At the PBEsol level, Hf2MgO6Zn in R3, #146 (remark: doubtful) shows a lattice constant c of 14.05 Å.
At the PBEsol level, CoIn9KNi in P-6m2, #187 (under biaxial strain of +1.2% in the (10-10) plane) shows a lattice constant c of 4.319 Å, a density of 7.039 g/cm³, a mean distance to the nearest neighbour of 2.777 Å, a shortest distance from In to its first shell of neighbours of 2.494 Å, a longest distance from In to its first shell of neighbours of 3.267 Å and a strain normal to the (10-10) plane of -0.893 %.